r²SCAN+rVV10 gives tetragonal GeSe [No. 87] a principal EFG component V_zz at the Ge site of -7.97 ×10²¹ V/m², an asymmetry parameter of the electric field gradient at Ge of 0.59, a magnitude of the Ge quadrupole coupling constant of 37.8 MHz, a highest pure quadrupole resonance frequency of germanium of 6.11 MHz, a principal EFG component V_zz at the Se site of -8.58 ×10²¹ V/m² and an asymmetry parameter of the electric field gradient at Se of 0.22.